DFT results

With r2SCAN, we obtain for an In atom (bonded to 5 O; 2.50 Å from the defect) at interstitial H (charge +1; as a hydroxyl; nearest metals In at 2.5 Å, Ga at 2.5 Å, Zn at 2.5 Å, In at 2.5 Å and In at 3.0 Å) in glassy InGaZnO4 (remark: such values missed their lab check, which had only other elements; a learned potential made the glass; the sign means little, as η is near 1) a ¹¹⁵In quadrupolar coupling constant C_Q of -309 MHz and a ηQ of 0.98.